{"formula": "cubic diamond (carbon)", "case": "-1% biaxial strain in the (001) plane", "xc": "DFT (r2SCAN)", "effective mass of electrons [m_0]": 0.38, "measured": "unstrained C (diamond, Fd-3m): electron mass = 0.386 m_e (single crystal, conductivity, time-resolved cyclotron resonance)"}